Compound	Space group	Theory	Result	experimental value
Sc3Pt2Ga3	P-62m	DFT (PBEsol)	elastic tensor component C33 132.6 GPa; elastic tensor component C44 72.48 GPa; Voigt-Reuss-Hill Poisson ratio ν_VRH 0.321; polycrystalline longitudinal elastic wave velocity vl 4.428 km s⁻¹; transverse acoustic velocity vT in polycrystalline form 2.273 km s⁻¹; Debye temperature from elastic constants 290.2 K	-
V4N2PAs	P-6m2	DFT (PBEsol)	elastic tensor component C33 383.1 GPa; elastic tensor component C44 126.8 GPa; Voigt-Reuss-Hill Poisson ratio ν_VRH 0.298; polycrystalline longitudinal elastic wave velocity vl 7.714 km s⁻¹; transverse acoustic velocity vT in polycrystalline form 4.139 km s⁻¹; Debye temperature from elastic constants 618.4 K	-
CsRb2K2LiBi2	R-3m	HSE06 hybrid DFT	elastic tensor component C33 24.66 GPa; elastic tensor component C44 2.06 GPa; mixing energy relative to Rb3K2LiBi2 and Cs3K2LiBi2 in the R-3m structure -2.782 meV/atom; Voigt-Reuss-Hill Poisson ratio ν_VRH 0.307	-
CaNi4Ga6	P-6m2	DFT (PBEsol)	elastic tensor component C33 193.9 GPa; elastic tensor component C44 52.57 GPa; highest zone-center phonon frequency of the computed cell 246.8 1/cm; Voigt-Reuss-Hill Poisson ratio ν_VRH 0.319; polycrystalline longitudinal elastic wave velocity vl 5.042 km s⁻¹; transverse acoustic velocity vT in polycrystalline form 2.600 km s⁻¹	-
MnAlSi	I4mm	r2SCAN meta-GGA	elastic tensor component C33 309.4 GPa; elastic tensor component C44 209.3 GPa; Voigt-Reuss-Hill Poisson ratio ν_VRH 0.179; polycrystalline longitudinal elastic wave velocity vl 8.756 km s⁻¹; transverse acoustic velocity vT in polycrystalline form 5.474 km s⁻¹; Debye temperature from elastic constants 786.9 K	-
Zr6Ga2Al	P-62m	DFT (PBEsol)	elastic tensor component C33 136.6 GPa; elastic tensor component C44 39.50 GPa; Voigt-Reuss-Hill Poisson ratio ν_VRH 0.346; polycrystalline longitudinal elastic wave velocity vl 4.975 km s⁻¹; transverse acoustic velocity vT in polycrystalline form 2.413 km s⁻¹; Debye temperature from elastic constants 296.2 K	-
Pd2ZrSi2	I4/mmm	r2SCAN meta-GGA	elastic tensor component C33 277.7 GPa; elastic tensor component C44 66.85 GPa; Voigt-Reuss-Hill Poisson ratio ν_VRH 0.341; polycrystalline longitudinal elastic wave velocity vl 5.804 km s⁻¹; transverse acoustic velocity vT in polycrystalline form 2.854 km s⁻¹; Debye temperature from elastic constants 380.3 K	-
HfWC	P31m	DFT (PBEsol)	elastic tensor component C33 461.7 GPa; elastic tensor component C44 145.6 GPa; Voigt-Reuss-Hill Poisson ratio ν_VRH 0.273	-
NbTa8	I4/mmm	DFT (PBEsol)	elastic tensor component C33 283.8 GPa; elastic tensor component C44 69.64 GPa; highest zone-center phonon frequency of the computed cell 174.7 1/cm; Voigt-Reuss-Hill Poisson ratio ν_VRH 0.355; polycrystalline longitudinal elastic wave velocity vl 4.256 km s⁻¹; transverse acoustic velocity vT in polycrystalline form 2.016 km s⁻¹	-
Sn2Si4CGe5	R3	HSE06 hybrid DFT	elastic tensor component C33 199.7 GPa; elastic tensor component C44 47.25 GPa; Voigt-Reuss-Hill Poisson ratio ν_VRH 0.213; Vickers hardness predicted by an empirical model 8.679 GPa	-
ScHfCu	P4/nmm	N12	elastic tensor component C33 135.8 GPa; elastic tensor component C44 49.87 GPa; Voigt-Reuss-Hill Poisson ratio ν_VRH 0.300; polycrystalline longitudinal elastic wave velocity vl 4.221 km s⁻¹; transverse acoustic velocity vT in polycrystalline form 2.258 km s⁻¹; Debye temperature from elastic constants 282.7 K	-
MgCdTe2	I-42d	DFT (PBEsol)	elastic tensor component C33 49.26 GPa; elastic tensor component C44 17.77 GPa; Voigt-Reuss-Hill Poisson ratio ν_VRH 0.352; polycrystalline longitudinal elastic wave velocity vl 3.390 km s⁻¹; transverse acoustic velocity vT in polycrystalline form 1.621 km s⁻¹; Debye temperature from elastic constants 167.9 K	-
Cu8P	I4/mmm	DFT (PBEsol)	elastic tensor component C33 205.2 GPa; elastic tensor component C44 75.28 GPa; Voigt-Reuss-Hill Poisson ratio ν_VRH 0.366; polycrystalline longitudinal elastic wave velocity vl 5.142 km s⁻¹; transverse acoustic velocity vT in polycrystalline form 2.364 km s⁻¹; Debye temperature from elastic constants 352.3 K	-
TiAg5	P4/mmm	r2SCAN meta-GGA	elastic tensor component C33 132.8 GPa; elastic tensor component C44 54.43 GPa; Voigt-Reuss-Hill Poisson ratio ν_VRH 0.374; polycrystalline longitudinal elastic wave velocity vl 3.966 km s⁻¹; transverse acoustic velocity vT in polycrystalline form 1.782 km s⁻¹; Debye temperature from elastic constants 232.0 K	-
calcium ruthenium trioxide	P6322	HSE06 hybrid DFT	elastic tensor component C33 413.3 GPa; elastic tensor component C44 55.23 GPa; Voigt-Reuss-Hill Poisson ratio ν_VRH 0.296; polycrystalline longitudinal elastic wave velocity vl 6.420 km s⁻¹; transverse acoustic velocity vT in polycrystalline form 3.455 km s⁻¹; Debye temperature from elastic constants 485.4 K	CaRuO3 (Pnma): Debye temperature = 370 K (calorimetric, from low-temperature T^3 term, 3 to 10 K)
Sr2SbBr	I41/amd	vdW-DF2	elastic tensor component C33 42.43 GPa; elastic tensor component C44 12.25 GPa; Voigt-Reuss-Hill Poisson ratio ν_VRH 0.254; polycrystalline longitudinal elastic wave velocity vl 3.526 km s⁻¹; transverse acoustic velocity vT in polycrystalline form 2.026 km s⁻¹; Debye temperature from elastic constants 198.7 K	-
BaMnRhP2	I-4m2	DFT (PBEsol)	elastic tensor component C33 109.5 GPa; elastic tensor component C44 46.20 GPa; Voigt-Reuss-Hill Poisson ratio ν_VRH 0.256; polycrystalline longitudinal elastic wave velocity vl 5.115 km s⁻¹; transverse acoustic velocity vT in polycrystalline form 2.929 km s⁻¹; Debye temperature from elastic constants 366.1 K	-
CaY4Rh5	P4/mmm	DFT (PBEsol)	elastic tensor component C33 151.7 GPa; elastic tensor component C44 38.52 GPa; Voigt-Reuss-Hill Poisson ratio ν_VRH 0.342; polycrystalline longitudinal elastic wave velocity vl 4.481 km s⁻¹; transverse acoustic velocity vT in polycrystalline form 2.197 km s⁻¹; Debye temperature from elastic constants 273.6 K	-
Au3Bi5Sb	P31m	DFT (PBEsol)	elastic tensor component C33 83.85 GPa; elastic tensor component C44 19.56 GPa; Voigt-Reuss-Hill Poisson ratio ν_VRH 0.407; polycrystalline longitudinal elastic wave velocity vl 2.522 km s⁻¹; transverse acoustic velocity vT in polycrystalline form 0.997 km s⁻¹; Debye temperature from elastic constants 113.5 K	-
Sr2Mg6Sn3	P-62m	DFT (PBEsol)	elastic tensor component C33 80.01 GPa; elastic tensor component C44 21.68 GPa; Voigt-Reuss-Hill Poisson ratio ν_VRH 0.236; polycrystalline longitudinal elastic wave velocity vl 4.296 km s⁻¹; transverse acoustic velocity vT in polycrystalline form 2.525 km s⁻¹; Debye temperature from elastic constants 276.0 K	-
Ti2NbMoC4	R-3m	DFT (PBEsol)	elastic tensor component C33 530.6 GPa; elastic tensor component C44 226.3 GPa; Voigt-Reuss-Hill Poisson ratio ν_VRH 0.225; polycrystalline longitudinal elastic wave velocity vl 9.242 km s⁻¹; transverse acoustic velocity vT in polycrystalline form 5.505 km s⁻¹; Debye temperature from elastic constants 836.2 K	-
HfTa3C2	P-3m1	HSE06 hybrid DFT	elastic tensor component C33 489.2 GPa; elastic tensor component C44 132.8 GPa; Voigt-Reuss-Hill Poisson ratio ν_VRH 0.220	-
Cs2NbCl4Br2	I4/mmm	r2SCAN meta-GGA	elastic tensor component C33 17.07 GPa; elastic tensor component C44 8.06 GPa; Voigt-Reuss-Hill Poisson ratio ν_VRH 0.276; polycrystalline longitudinal elastic wave velocity vl 2.375 km s⁻¹; transverse acoustic velocity vT in polycrystalline form 1.320 km s⁻¹; Debye temperature from elastic constants 137.2 K	-
SrPd4In6	I-42m	DFT (PBEsol)	elastic tensor component C33 148.1 GPa; elastic tensor component C44 30.08 GPa; Voigt-Reuss-Hill Poisson ratio ν_VRH 0.339; polycrystalline longitudinal elastic wave velocity vl 3.948 km s⁻¹; transverse acoustic velocity vT in polycrystalline form 1.950 km s⁻¹; Debye temperature from elastic constants 232.6 K	-